| Crystal | Case | Method | Remark | Result |
|---|---|---|---|---|
| amorphous HfO2 with 6.7 OH per nm², then modified (OH replaced by F: 3.3 per nm²) | recoil ejection of F from the surface, kick along the outward normal to the F atom, which has 2 F-Hf bonds to the surface and lies 1.93 Å below the highest atom, 1.19 nm² cell at 0 K, one trajectory after a recoil of 9.932 eV | r2SCAN molecular dynamics | the fragment may still share charge with the slab where its flight was stopped; a learned potential made the glass | local magnetic moment in the atomic spheres of the F at 5.42 fs 0.00 Bohr magnetons; local magnetic moment in the atomic spheres of the F at 11.14 fs 0.00 Bohr magnetons; local magnetic moment in the atomic spheres of the F at 16.38 fs 0.00 Bohr magnetons; local magnetic moment in the atomic spheres of the F at 23.51 fs 0.00 Bohr magnetons; local magnetic moment in the atomic spheres of the F at 31.67 fs 0.00 Bohr magnetons; local magnetic moment in the atomic spheres of the F at 39.13 fs 0.00 Bohr magnetons |
| α-cristobalite SiO2(101) slab with 4.9 single Si–OH groups per square nanometer of surface | reaction O-H* + SnCl4 → O-SnCl3* + HCl (first ligand exchange), 1.63 nm² cell | HSE06-D3(BJ)//r2SCAN+rVV10 | not checked against measurements | reactant adsorption energy (negative if bound) -0.69 eV; energy of the separated products relative to the separated reactants 0.17 eV; E(separated products) − E(separated reactants) at the best site found 0.18 eV; reaction energy ΔEr before product desorption, referenced to the separated reactants -0.23 eV; energy of desorption of the volatile reaction product 0.40 eV |
| silicon | S_Si–In_Si, charge 0, spin 1/2, about C3v symmetry, nucleus: Si with 4 Si at 2.36 Å, 4.49 Å from the atom with the most spin, mean of 3 alike | DD-PBE0 on HSE06 geometries | probably depends on the cell's size; the isotropic part lacks core polarization | isotropic HFCC of ²⁹Si -8.46 MHz; axial component b of the ²⁹Si hyperfine tensor (A∥ = a + 2b) 0.04 MHz |
| monoclinic gallium oxide | point defect N_O, charge 0, at a 3-fold site of O, Cs symmetry, atom: the defect's N, with 3 Ga as neighbours | r2SCAN | - | on-site IFC along the stiffest principal axis (rest of the lattice fixed) 25.6 eV/Å²; second-largest eigenvalue of the single-atom Hessian (all other atoms frozen) 24.8 eV/Å²; on-site force constant along the softest direction (all other atoms fixed) 5.98 eV/Å² |